Computed values

Compound; Symmetry; Case; Method; Computed bandgap [eV]
OsRuP4; P2/m; (110) surface, 10.1 Å film; GGA-PBEsol; 0.00